Calculated properties

- Ga4BAs5 (R3m, no. 160): r2SCAN unit-cell edge length a 3.894 angstrom, length of lattice vector c 47.86 angstrom, volumetric mass density 5.265 g/cm3, mean distance to the closest neighbouring atom 2.335 angstrom, shortest Ga–neighbor distance in the first coordination shell 2.410 angstrom, first-shell Ga bond distance (max.) 2.450 angstrom
- Pb4O2SBr2 (C2/m, no. 12): r2SCAN unit-cell edge length a 15.88 angstrom, b-axis length 4.035 angstrom, length of lattice vector c 7.705 angstrom, volumetric mass density 7.452 g/cm3, mean distance to the closest neighbouring atom 2.546 angstrom, β (conventional cell) 108.2 degrees
- Pt2Se3Te (P3m1), +1% uniaxial strain along [1-100]: r2SCAN+D3(BJ) unit-cell edge length a 3.846 angstrom, length of lattice vector c 10.22 angstrom, volumetric mass density 9.633 g/cm3, mean distance to the closest neighbouring atom 2.559 angstrom, shortest Se–neighbor distance in the first coordination shell 2.534 angstrom, first-shell Se bond distance (max.) 2.569 angstrom
- 2H-TaS2 (P6_3/mmc, no. 194), +3% strain applied along the [1-100] axis: r2SCAN+D3(BJ) unit-cell edge length a 3.387 angstrom, length of lattice vector c 12.07 angstrom, volumetric mass density 6.922 g/cm3, mean distance to the closest neighbouring atom 2.466 angstrom, shortest S–neighbor distance in the first coordination shell 2.466 angstrom, first-shell S bond distance (max.) 2.494 angstrom; vs experimental value: unstrained TaS2 (2H, P63/mmc): a = 3.315 Å; unstrained TaS2 (hexagonal, P63/mmc): density 6.86 g/cm³